Computed values

Cs2Cd2SSe2 in C2/m by r2SCAN => mean distance d_avg of the 2 nearest atoms from the Cs site 3.404 angstrom